DFT results

rev-vdW-DF2 gives an adlayer of CH3 on W(110) (1.14 nm² cell) a work function at a coverage of 12.3 per nm² of 3.93 eV and a mean atoms-in-molecules (Bader) net charge per adsorbate at 12.3 per square nanometre of -0.45 e.

a collision-limit estimate on ωB97M-V//PBE0-D3(BJ) with Lindemann falloff predicts that the gas-phase reaction AlCpI2 → AlCpI + I (remark: not checked against measurements) has a log10(k_max / s⁻¹) at 300 °C in 100 Pa N2, with k_max an upper bound on the rate constant of -10.9.

HSE06-D3//r2SCAN+rVV10 gives benzene adsorbed on 4H-SiC(0001), with one OH on each top Si atom (adsorbed as the whole molecule, 1.02 per square nanometre) (remark: not checked against measurements; an idealized termination) an adsorption energy (negative if bound) of -0.46 eV.

harmonic transition-state theory on r2SCAN+rVV10//rev-vdW-DF2 predicts that the splitting of surface-bound Ta(NH)F into surface-bound TaF and NH on the nitrogen-terminated (10-11) face of the epsilon phase of TaN (remark: the same calculation in rev-vdW-DF2 missed its lab check on barriers; the saddle has no imaginary mode on a rigid slab) has a log10 k_fwd (s⁻¹) at 200 °C of 4.1, a log10 k_fwd (s⁻¹) at 300 °C of 5.6, a log10 k_fwd (s⁻¹) at 400 °C of 6.6 and a log10(k_rev/s⁻¹) at 300 °C, per site at unit coverages of 7.7.